rev-vdW-DF2 gives SiH2CH3 adsorbed on Si-terminated CoSi2(111) precovered with 6.3 CH2CHCH2 per nm² (1.12 nm² cell) (remark: the surface itself rearranges; the layer rearranges into a higher form than its reference, and a lower one may exist; the search may have missed a lower arrangement of the layer) a shortest Si-Si bond length at the adsorbate/surface interface of 2.27 Å, a smallest bond length between Si of the adsorbate and Co of the surface of 2.47 Å, a smallest bond length between H of the adsorbate and Co of the surface of 1.61 Å, a C-H bond length of the adsorbed species of 1.10 Å, a C-Si bond length of the adsorbed species of 1.89 Å and a longest Si–H bond in the adsorbed species of 1.68 Å.
rev-vdW-DF2 predicts that SiIOCH3 adsorbed on silicon-terminated ZrSi2(021) (lattice axes c < a < b) has a shortest Si-Si bond length at the adsorbate/surface interface of 2.37 Å, a smallest bond length between Si of the adsorbate and Zr of the surface of 3.32 Å, a C-H bond length of the adsorbed species of 1.10 Å, a C-O bond length of the adsorbed species of 1.43 Å, an O-Si bond length of the adsorbed species of 1.65 Å and a Si-I bond length of the adsorbed species of 2.54 Å.
rev-vdW-DF2 predicts that SiH3SiH2SiH2/PF3-covered tetragonal MoSi2(112) (Si-terminated, 4.0 PF3/nm²) (1.24 nm² cell) (remark: the surface itself rearranges; the layer rearranges into a lower form than its reference; an adsorbed state may be short-lived; the layer has a lower arrangement that the search missed; the search may have missed a lower arrangement of the layer) has a shortest Si-Si bond length at the adsorbate/surface interface of 2.38 Å, a longest Si–H bond in the adsorbed species of 1.50 Å and a largest Si-Si bond length inside the adsorbate of 2.35 Å.
rev-vdW-DF2 predicts that SiH2F adsorbed on Si-terminated HfSi(210) (axes b < c < a) has a shortest Si-Si bond length at the adsorbate/surface interface of 2.34 Å, a smallest bond length between Si of the adsorbate and Hf of the surface of 2.70 Å, a smallest bond length between H of the adsorbate and Hf of the surface of 2.07 Å, a F-Si bond length of the adsorbed species of 1.61 Å and a longest Si–H bond in the adsorbed species of 1.59 Å.
rev-vdW-DF2 predicts that SiCl2CH3* on NiSi(010) (Ni/Si termination, cell with b < a < c) has a shortest Si-Si bond length at the adsorbate/surface interface of 2.35 Å, a smallest bond length between Cl of the adsorbate and Ni of the surface of 2.53 Å, a C-H bond length of the adsorbed species of 1.10 Å, a C-Si bond length of the adsorbed species of 1.86 Å and a longest Si–Cl bond in the adsorbed species of 2.14 Å.
rev-vdW-DF2 gives SiH2CH3 adsorbed on Si-terminated NiSi2(111) precovered with 9.5 Cl per nm² (1.15 nm² cell) (remark: the surface itself rearranges; the layer rearranges into a higher form than its reference, and a lower one may exist) a shortest Si-Si bond length at the adsorbate/surface interface of 2.43 Å, a C-H bond length of the adsorbed species of 1.10 Å, a C-Si bond length of the adsorbed species of 1.87 Å and a longest Si–H bond in the adsorbed species of 1.49 Å.
rev-vdW-DF2 gives SiCl3 adsorbate on delta-Ni2Si(100) indexed with b < a < c, Ni termination, precovered with Si at 15.3 nm⁻² (1.05 nm² cell) a shortest Si-Si bond length at the adsorbate/surface interface of 2.37 Å and a longest Cl–Si bond in the adsorbed species of 2.08 Å.
rev-vdW-DF2 predicts that SiH2I adsorbed on Si-terminated NbSi2(10-12) precovered with 9.1 Cl per nm² (1.53 nm² cell) (remark: the surface itself rearranges; the layer rearranges into a higher form than its reference, and a lower one may exist; the layer has a lower arrangement that the search missed; the search may have missed a lower arrangement of the layer; may include a further rebuilding of the surface) has a shortest Si-Si bond length at the adsorbate/surface interface of 2.41 Å, a longest Si–H bond in the adsorbed species of 1.49 Å and a Si-I bond length of the adsorbed species of 2.48 Å.
rev-vdW-DF2 gives SiH2CH3 adsorbed on the Si-terminated Mo3Si(110) surface pre-covered by 17.0 O nm⁻² (1.35 nm² cell) (remark: the surface itself rearranges; the layer rearranges into a lower form than its reference; the layer has a lower arrangement that the search missed; the search may have missed a lower arrangement of the layer; may include a further rebuilding of the surface) a shortest Si-Si bond length at the adsorbate/surface interface of 2.35 Å, a C-H bond length of the adsorbed species of 1.10 Å, a C-Si bond length of the adsorbed species of 1.87 Å and a longest Si–H bond in the adsorbed species of 1.50 Å.